## Si2N2O (Cmc21), N on O's site, charge +1, spin 1, about Cs symmetry, nucleus: O with 2 Si at 1.62 to 1.63 Å, 5.18 Å from the atom with the most spin, mean of 2 alike
hybrid DFT (HSE06) results
remark: HSE06, which gave the structure, may spread the hole too far
principal ¹⁷O hyperfine value (smallest in size): -1.10 MHz
principal ¹⁷O hyperfine value (middle in size): -1.17 MHz
principal ¹⁷O hyperfine value (largest in size): -2.20 MHz
core-polarization part of the isotropic ¹⁷O hyperfine coupling: 0.23 MHz

## non-crystalline In-Zn oxide of metal composition In:Zn = 1:3, Zn atom (neighbours O at 1.90, 1.97 and 1.99 Å; H at 1.70 Å; nearest metal Zn at 2.85 Å; 1.7 Å from the defect) at interstitial H (charge 0; as H on metal; nearest metals Zn at 1.6 Å, Zn at 1.7 Å, Zn at 2.8 Å, In at 2.9 Å and Zn at 3.4 Å)
DFT (r2SCAN) results
remark: a learned potential made the glass; the structure isn't a minimum in HSE06; this form is never the stable one in HSE06
net s spin on the atom (in its PAW sphere): -0.004 electrons
net p spin on the atom (in its PAW sphere): 0.011 electrons
net d spin on the atom (in its PAW sphere): 0.032 electrons

## Mo(N(CH3)2)2 adsorbed on Mo(110)
r2SCAN+rVV10//rev-vdW-DF2 results
remark: the same calculation in rev-vdW-DF2 missed its lab check
formation energy (against Mo(s), CH4(g), NH3(g) and H2(g)): 2.07 eV

## Al(Me-amd)(CH3)2 on CoAl(110), mixed Al/Co termination, Me-amd: N,N'-dimethylacetamidinate
rev-vdW-DF2 results
remark: this method missed its lab check; a bond is so stretched that an adsorbate may be little more than its pieces
adsorption energy (negative if bound): -1.98 eV
formation energy (against Al(s), CH4(g), NH3(g) and H2(g)): 2.61 eV

## Cl substituting for Al at the coincidence interface of Al-terminated θ-CuAl2(001) with Ti(0001), 1 solute per 1.08 nm², 3:15 surface unit cell match, twist angle 15°, Ti strain 0.1% and -3.6%
RPBE results
remark: the same calculation in r2SCAN missed its lab check; an idealized interface, with no sites tried inside the Ti; the partner has distorted; the interface was relaxed in a higher electronic state; the conductor would break within itself first
Rice-Wang change in the work of separation per solute atom (negative if embrittling) (solute on the CuAl2 fracture surface): -1.83 eV

## perovskite polymorph of SrTiO3, (111) film clamped to the lattice of SrMoO3, space group Cc, pseudocubic axes a ≤ b ≤ c
PBEsol on r2SCAN+rVV10 geometries results
remark: this method missed its lab check; functionals give different space groups
optical permittivity along a: 5.95
optical permittivity along b: 6.04
optical permittivity along c: 6.06

## Ga interstitial in amorphous SiBCN with an H content of 8%, charge state q = +3, lowest-energy site per supercell, averaged over supercells
DFT (r2SCAN) results
remark: this method missed its lab check; the glass is a bond-switching model; the guest binds to a flaw of the glass in some cells
distance from Ga to its nearest atom: 2.03 Å

## one Cd atom on free-standing monolayer h-BN with a six-atom hole (one ring) whose 6 rim atoms each carry one H
rev-vdW-DF2 on r2SCAN+rVV10 geometries results
remark: the same calculation in r2SCAN+rVV10 missed its lab check
binding energy (at its deepest site, against the free atom, positive if bound): 0.12 eV
energy relative to the free atom (at the transition state for passing through): 1.76 eV
energy relative to an adatom on the pristine sheet (at its deepest site): 0.01 eV
energy relative to an adatom on the pristine sheet (at the transition state for passing through): 1.89 eV

## hafnium(IV) silicate (HfSiO4) (I41/amd, no. 141), Hf vacancy defect, net magnetization 1 μB (q = -1), 0 μB (q = -2)
DD-r2SCAN results
remark: one charge is never the lowest (negative U); the carrier changes its orbital on the way; from an extrapolated curve; such barriers missed their lab check, and real ones can be far lower
classical capture barrier from the configuration-coordinate curves (hole capture at charge -2): 0.14 eV

## reduced-density amorphous InGaZnO4 (ρ = 5.53 g cm⁻³), In atom (with a share of the trapped electrons; neighbours O at 2.08, 2.27 and 2.52 Å; nearest metal Ga at 2.68 Å; 3.38 Å from the defect) at an O vacancy holding one H (charge -1; as H on metal; the missing O was bonded to 2 In, 1 Ga and 1 Zn; nearest metals Zn at 1.9 Å, Ga at 2.0 Å, In at 2.6 Å, In at 2.8 Å and Ga at 3.2 Å)
LAK on r2SCAN geometries results
remark: such values missed their lab check, which had only other elements; a learned potential made the glass; metals trap two of the electrons, and in HSE06 such forms are almost never as stable as charge +1
quadrupole coupling C_Q of ¹¹⁵In: -533 MHz
field-gradient asymmetry η: 0.30

## GaN (P63mc) with Mg on 2.78% of the Ga sites (1.2×10²¹ cm⁻³), periodic array of neutral dopants, at the undoped r2SCAN lattice, no spin-orbit coupling
TASK on r2SCAN geometries results
remark: the same calculation in HSE06 missed its lab check
rise of the absorption edge: 0.294 eV
optical effective mass of the holes: 1.56 m_e
unscreened plasma energy: 1.04 eV

## β-Si3N4(0001) with surface densities of 6.0 nm⁻² for NH2 and 6.0 nm⁻² for NH, gain peak (mostly the bend of NH bonded to two Si) in the infrared difference spectrum (after less before, reacting groups only, field normal to the surface, 20 cm-1 line width) of the step N-H* + SiMe2(NMe2)2 → N-SiMe2(NMe2)* + HNMe2, A_cell = 1.5 nm²
r2SCAN+rVV10 results
remark: not checked against measurements; the product may have lower forms
infrared intensity gained (per cell, as that of one line of the same height): 100 km/mol

## an intermediate of the gas-phase ligand exchange TiCl4 + BH3 → TiHCl3 + BH2Cl, singlet, with both the old and the new bonds
ωB97X-D3(BJ) results
B-Cl distance (bond that the reaction forms): 1.89 Å
B-Cl Mayer bond order (bond that the reaction forms): 0.88

## SiO2(101) (α-cristobalite, single SiOH: 4.9 nm⁻²), intact adsorbed Ta(OEt)5, adsorption density 0.61 nm⁻²
r2SCAN on r2SCAN+rVV10 geometries results
shift of the vacuum level by the adsorbate (relative to the adsorbate-free surface): -0.51 eV

## the gas-phase dissociative electron attachment e⁻ + Ir(acac)2 → Ir(acac)⁻ + acac, acac: acetylacetonato
PBE0-D3(BJ)//ωB97X-D3(BJ) results
remark: not checked against measurements; a ground state's spin is unsure
thermochemical threshold energy at 0 K: 4.36 eV

## bare ruthenium(0001), reaction [C4H9S]* + Hf(MeCp)2Me(OMe) → Me* + [C4H9S]Hf(MeCp)2(OMe) (Hf(MeCp)2Me(OMe) = methoxo(methyl)bis(methylcyclopentadienyl)hafnium) at a full inhibitor layer of butanethiol (bound by BuSH → C4H9S* + ½ H2; 5.7 per nm²), slab cell with a surface area of 1.57 nm²
rev-vdW-DF2//r2SCAN+rVV10 results
remark: not checked against measurements; an inhibitor lifts off the surface, over an unknown barrier; from a constrained structure, not a true saddle
transition-state energy (relative to the separated reactants): 6.64 eV
activation barrier (from the adsorbed state): 7.17 eV

## gaseous RuH2, name: ruthenium dihydride
binary-encounter-Bethe (BEB) theory on Hartree-Fock orbitals with an ωB97M-V threshold results
remark: not checked against measurements; Hartree-Fock's electronic state may differ from DFT's
electron-impact ionization rate coefficient (Maxwellian electrons, kT = 2 eV): 4e-16 m³/s
electron-impact ionization rate coefficient (Maxwellian electrons, kT = 3 eV): 2.7e-15 m³/s
electron-impact ionization rate coefficient (Maxwellian electrons, kT = 5 eV): 1.4e-14 m³/s
electron-impact ionization rate coefficient (Maxwellian electrons, kT = 10 eV): 6.2e-14 m³/s

## gas-phase reaction Rh(iPr-amd)(C2H4)2 + NH3 → Rh(NH2)(C2H4)2 + HiPr-amd, iPr-amd: N,N'-diisopropylacetamidinato
PBE0-D3(BJ) results
remark: not checked against measurements; the saddle lies below the separated products; the barrier from the reactants' complex may be much higher
activation enthalpy at 298 K (one step, from separated reactants): -2.1 kJ/mol
activation entropy at 298 K and 1 bar (one step, from separated reactants): -166 J/(mol K)

## the reaction CH3C(O)CHCHCHC* + O* → CH2C(O)CHCHCHC* + OH* on Rh(211)
harmonic transition-state theory on r2SCAN+rVV10//rev-vdW-DF2 results
remark: the same calculation in rev-vdW-DF2 missed its lab check on barriers; the barrier may be too low, as DFT didn't follow the whole path; the slab's lower magnetic state isn't used
log10 of the forward rate constant in s⁻¹ (200 °C, per site at unit coverages): -0.1
log10 of the forward rate constant in s⁻¹ (300 °C, per site at unit coverages): 2.1
log10 of the forward rate constant in s⁻¹ (400 °C, per site at unit coverages): 3.6
log10 of the backward rate constant in s⁻¹ (300 °C, per site at unit coverages): 0.2

## gas-phase dissociation HfCp2F2 → HfCp2F + F
B2GP-PLYP-D3(BJ)//ωB97X-D3(BJ) results
remark: not checked against measurements
bond dissociation energy at 0 K: 6.27 eV

## monoclinic (P21/c) HfO2 with Ba on 3.12% of the cation sites and compensating vacancies on 1.56% of the O sites, clamped to the polar phase's (001) plane at +1% biaxial strain, in its own lowest orientation, one quasi-random Hf31BaO63 cell
r2SCAN+rVV10 results
mean Born effective charge of Ba: 2.88 e
mean Born effective charge of Hf: 5.11 e
mean Born effective charge of O: -2.56 e

## aqueous cleavage of the Si-O bond of Si(OH)3-OAl(OH)3⁻ (a cluster model of a silicate of Al) by water (helped by H3PO4), with 3 extra explicit water molecules and 1 M etchant, via an associative route
r2SCAN-D4/SMD//B3LYP-D4 results
remark: this method missed its lab check; the metal has fewer neighbors than in many solids, so may react far more easily than its film; the metal may hold too few waters; forms with a further bridge, which can be much lower, were left out
Gibbs energy barrier at 25 °C (largest rise from the reactants or any minimum reached first): 78.8 kJ/mol
log10 of the Eyring rate per bond in s⁻¹ (25 °C, 1 mol/L of etchant): -1.0

## bare TiN(100), HfCl4 adsorbed on a full inhibitor layer of butanethiol (bound by BuSH → C4H9S* + ½ H2; 5.6 per nm²), less one molecule per cell,, 1.78 nm² cell
rev-vdW-DF2//r2SCAN+rVV10 results
remark: not checked against measurements; the reference layer relaxed to a lower form
molecular adsorption energy (negative if bound): -0.28 eV

## gaseous AlMe(NEtMe), name: (ethylmethylamido)(methyl)aluminium
ωB97M-V//ωB97X-D3(BJ) results
change in the cation's energy on relaxing from the neutral's geometry: -1.24 eV
change in the anion's energy on relaxing from the neutral's geometry: -0.30 eV

## baddeleyite (zirconium(IV) oxide), Cl replacing O neighboring an interstitial H atom, energetically preferred configuration in each charge state
DFT (r2SCAN) results
remark: not checked against measurements
relaxation volume (charge 0): 5.5 Å³
slope of the formation energy with tensile biaxial strain in the (001) plane (charge 0): -193 meV/%
slope of the formation energy with tensile strain under uniaxial stress along [100] (charge 0): -29 meV/%

## Pca2_1 Hf0.5Zr0.5O2:(La,Ge) with 6.25% La and 3.12% Ge on the cation sublattice and 1.56% charge-compensating V_O on the O sublattice, zero stress, single Zr15Hf14La2GeO63 SQS, single domain, axis 1 ∥ long axis, axis 3 ∥ P (fluorite reference)
hybrid DFT (HSE06) results
remark: not checked against measurements
piezoelectric constant e33: -1.13 C/m²
piezoelectric constant e31: -1.71 C/m²
piezoelectric constant e32: -1.30 C/m²
piezoelectric constant e15: -0.21 C/m²
piezoelectric constant e24: 0.61 C/m²

## SiGe (F-43m) with Ga on 3.7% of the Ge sites (8.7×10²⁰ cm⁻³), ordered alloy, periodic array of neutral dopants, at the undoped r2SCAN lattice, no spin-orbit coupling
DFT (r2SCAN) results
remark: the same calculation in HSE06 missed its lab check
computed change in the band gap (undoped host with as many holes in jellium): 0.019 eV
optical effective mass (undoped host with as many holes in jellium): 0.326 m_e
unscreened plasma energy (undoped host with as many holes in jellium): 1.92 eV

## neutral Na atom interacting with a neutral Hg atom in vacuum, lowest-energy electronic solution found, head-on encounter, energy as ECM
scalar-relativistic ωB97M-V results
remark: not checked against measurements
distance of closest approach (at 1000 eV): 0.548 Å
distance of closest approach (at 3000 eV): 0.3764 Å

## gold (Au) (Fm-3m, no. 225), freestanding [110]-oriented nanowire, 1.04 nm in diameter,, 14-atom repeat unit
DFT (r2SCAN) results
mean change in bond length on relaxing from the ideal cut: -0.9 %
largest distance between nuclei across the wire: 8.4 Å

## cleavage of the CH2FCH2–H bond in gas-phase C2H5F, parent molecule: fluoroethane
r2SCAN-D4//ωB97X-D3(BJ) results
remark: not checked against measurements
bond dissociation energy at 0 K: 4.13 eV

## adsorbed Al(CH3)F2 on Al-terminated Al3Ti(110)
rev-vdW-DF2 results
remark: this method missed its lab check on binding energies
harmonic free energy of adsorption at 10 Pa (200 °C): -0.54 eV
harmonic free energy of adsorption at 10 Pa (300 °C): -0.28 eV
harmonic free energy of adsorption at 10 Pa (400 °C): -0.02 eV

## CH3NCH on β-Mo2N(001) with both Mo and N atoms in the terminating layer
optB88-vdW//rev-vdW-DF2 results
remark: the same calculation in rev-vdW-DF2 missed its lab check
formation energy (against CH4(g), NH3(g) and H2(g)): 1.00 eV